According to GFN1-xTB (tight binding), ZrTi3O8 (C222) (+2.4% biaxial strain in the (010) plane) (remark: doubtful) has a hole mass (harmonic mean over directions) of 2.497 m_e.